Calculations on ScHfIrCu (F-43m) with SevenNet-0 (machine-learned potential) yield a shear modulus (Hill average) of 16.43 GPa, a Young's modulus (Hill average) of 47.53 GPa, an elastic constant C11 of 154.5 GPa, an elastic constant C12 of 143.0 GPa, an elastic constant C44 of 32.07 GPa and a Poisson's ratio (Hill average) of 0.446.

Calculations on V(La)⁰ (site 2 of 2) in SrLaO (P1̄, No. 2) (36-atom cell, from the pure elements) with DFT-PBEsol yield a formation energy of 2.36 eV.

With DFT (r2SCAN), we obtain for RuPd₃Si₃Ge (Pm, No. 6) a density of states within about 0.4 eV of the Fermi level of 0.274 states/eV per atom and an energy of mixing from RuPd3Ge4 and RuPd3Si4 in the Pm structure of 14.21 meV/atom.

Calculations on MoIr₅RhGa (Pmmm, No. 47) with hybrid DFT (HSE06) yield a bulk modulus of 332 GPa.

Calculations on Cd₃Hg₂S₄Se (I4̄m2, No. 119) with DFT (r2SCAN) yield a formation energy of -0.59 eV per atom.

With r²SCAN+rVV10, we obtain for the (0001) surface of Au3Ag (P63/mmc) (9.6 Å film) a work function of 4.99 eV.

With DFT (LDA), we obtain for Fe₂Co₃Ge (P3̄m1, No. 164) a net magnetic moment of 1.54 μB per atom.

Calculations on As(Se) (next to 1 Ge and 1 Si) in SnGe₂SiSe₈ (P4̄, No. 81) (1 in 16) with DFT-PBEsol yield a net spin moment of the cell of 1 μB and a largest spin moment on one atom of 0.308 μB.

With hybrid DFT (HSE06), we obtain for Zr₃Pd₃Zn₂Al (Amm2, No. 38) a density of states within about 0.4 eV of the Fermi level of 0.505 states/eV per atom.

Calculations on Hf₅S₃Se₇ (P3m1, No. 156) with BEEF-vdW yield a calculated widest gap near the Fermi level of 0.476 eV and a calculated gap between filled and empty levels of 0.476 eV.

Calculations on Y(Al)⁰ in MgYScAl (F4̄3m, No. 216) (32-atom cell, from the pure elements) with DFT-PBEsol yield a formation energy of 2.48 eV.

With vdW-DF2, we obtain for Au(Pd)⁰ (4-fold site) in Ba₂Pd₃AuSn₄ (P4̄m2, No. 115) (30-atom cell) a density of states within about 0.4 eV of the Fermi level of 0.540 states/eV per atom.